Simulation summary

formula, system, functional, remark, result
OH-terminated α-cristobalite SiO2(101) bearing 4.9 single Si–OH groups per square nanometer, "O atom (in C2H6InO3; bonded to 2 O) of the adsorbed product of the step O-InMe2* + O3 → O-InMe(CH2-OOOH)* (earlier: InMe3 binds at O-H and loses Me as CH4), coverage 0.61 per nm²", PBEsol ΔSCF on r2SCAN+rVV10 geometries, "its lab check passed, but had no case like this; the product may have lower forms; less sure, as electrons probably drifted into a level that the hole pulls down", "O 1s binding energy (referenced to the vacuum level of the adsorbate-free surface, calibrated to one measured line) 540.29 eV; O 1s chemical shift referenced to the substrate's own O 1s line 2.35 eV"
clean Ru(0001), "reaction HfCp(NMe2)3 → C11H22HfN3* + H* (by C-H scission; HfCp(NMe2)3 = (cyclopentadienyl)tris(dimethylamido)hafnium) at a full inhibitor layer of methanethiol (bound by MeSH → CH3S* + ½ H2; 6.3 per nm²), 1.57 nm² cell, gas at 10 Pa", transition-state theory on rev-vdW-DF2//r2SCAN+rVV10, "not checked against measurements; a product has no bond to the surface, and might desorb; an unconfirmed saddle; the inhibitors move aside, over an unknown barrier; with estimated vibrations", "log k_b (base 10, backward reaction, s⁻¹) at 250 °C 9.5"